Simulation summary

When Se_Br (next to 6 K) in trigonal Br3CsK2 in P-3m1 (1/12 substitution) is calculated with r2SCAN+rVV10, the substitutional energy is 3.1 eV.

When tetragonal CoCuNi in P4mm is calculated with optB88-vdW, the net magnetic moment μ is 0.7 μB/atom.

When Co4Pd3Ni3 in P3m1 is calculated with GGA-PBEsol, the D(E) averaged from about 0.4 eV below to about 0.4 eV above E_F is 1.152 states/eV per atom, the degree of spin polarisation around E_F is -63.58 % and the maximum spin magnetic moment on a single atom is 1.883 μ_B.

We ran DFT-LDA on tetragonal CuSe7Y8 in I4/mmm and found that its D(E) averaged from about 0.4 eV below to about 0.4 eV above E_F is 0.489 states/eV per atom.

We ran vdW-DF-C09 on Ca4Pt2Pd in R-3m and found that its formation energy is -0.8 eV/atom.

When a neutral Co vacancy in UCo2Si2 in Fmmm (30-atom cell) is calculated with DFT-LDA, the D(E) averaged from about 0.4 eV below to about 0.4 eV above E_F is 1.696 states/eV per atom, the cell spin magnetic moment is 0.000 μ_B and the maximum spin magnetic moment on a single atom is 0.940 μ_B.

We ran r2SCAN+D4 on rhombohedral Hg2MgTe4Zn (11-20) in R3m (t_film = 11.3 Å) (remark: doubtful: it includes the strain energy of another functional's geometry) and found that its surface energy per unit area is 0.3 J/m2.

We ran SevenNet-l3i5 (machine-learned potential) on a neutral Rh-on-Cu antisite in Rh2CuSi in P4/mmm (32-atom cell, from the pure elements) and found that its E_f is 1.3 eV.

We ran SevenNet-0 (machine-learned potential) on Sc3IrRhSn in I4/mmm and found that its formation energy is -0.9 eV/atom.

When tetragonal CuNb3Ru4 (100) in I4/mmm (t_film = 6.6 Å) is calculated with r²SCAN, the average nearest-neighbor distance ⟨d_NN⟩ is 2.585 Å, the film thickness t from the outermost nuclear positions is 4.549 Å and the shortest interatomic contact is 2.522 Å.

We ran r²SCAN on tetragonal Ca3Ga2O6 (101) in I4/mmm (t_film = 3.7 Å) and found that its valence band maximum below the vacuum level is 5.8 eV.

When V_La^0 in rhombohedral FeLa2O6Pd in R-3 (vs. pure elements, 30 atoms/cell) is calculated with r²SCAN (remark: not the ground state; doubtful), the E_f is 9.0 eV.